Calculated properties

According to PBEsol, neutral V(Pt) (site 4 of 4) in Pt9Sc2Y [P4/mmm] (24-atom simulation cell, with respect to the elemental phases) has a formation enthalpy of 1.80 eV. At the r2SCAN+rVV10 level, a neutral Te vacancy (next to 2 Ga) in BiSb2GaTe6 [P1] (30-atom cell, from the pure elements) (remark: doubtful: it includes the strain energy of another functional's geometry) shows a formation enthalpy of 1.14 eV. According to AM05, neutral V(Cd) (site 2 of 4) in Cd4S3Te [Pm] (32-atom simulation cell, with respect to the elemental phases) (remark: doubtful: it includes the strain energy of another functional's geometry) has a formation enthalpy of 3.45 eV. According to HSE06, neutral C(i) in Fe13Si3 [Pm-3m] (Fe-rich limit, 32-atom supercell) (remark: doubtful: it includes the strain energy of another functional's geometry) has a formation enthalpy of 3.21 eV. According to r2SCAN+rVV10, neutral Li(i) in InIrO8Sc2 [Cmmm] (24-atom simulation cell, with respect to the elemental phases) has a formation enthalpy of -3.33 eV. According to HSE06, neutral Ni(In) (next to 6 In, 2 Ni and 6 Rh) in In6NiRh5 [P2/m] (24-atom simulation cell, with respect to the elemental phases) (remark: doubtful: it includes the strain energy of another functional's geometry) has a formation enthalpy of 1.60 eV. At the SevenNet-l3i5 (machine-learned potential) level, neutral Ag(Zn) in AgPd3Zn [C2/m] (30-atom simulation cell, with respect to the elemental phases) shows a formation enthalpy of 1.41 eV. According to PET-MAD-S 1.6 (machine-learned potential), neutral P(Al) in AlIn3N2P2 [Pmm2] (32-atom simulation cell, with respect to the elemental phases) has a formation enthalpy of 1.96 eV. According to HSE06, neutral V(I) in a sheet of cadmium iodide (I-rich limit, 36-atom supercell) (remark: doubtful: it includes the strain energy of another functional's geometry) has a formation enthalpy of 2.85 eV. At the HSE06 level, neutral Pd(Mg) (14-fold site) in AgMg4PdPt2 [R-3m] (32-atom simulation cell, with respect to the elemental phases) (remark: doubtful: it includes the strain energy of another functional's geometry) shows a formation enthalpy of 0.82 eV. At the r²SCAN level, neutral H(i) in CaCuSb [P63/mmc] (24-atom simulation cell, with respect to the elemental phases) shows a formation enthalpy of 0.44 eV. At the HSE06 level, neutral Ge(Si) (site 4 of 4) in Ge8Si7Sn [P-42m] (32-atom simulation cell, with respect to the elemental phases) (remark: doubtful: it includes the strain energy of another functional's geometry) shows a formation enthalpy of -0.01 eV.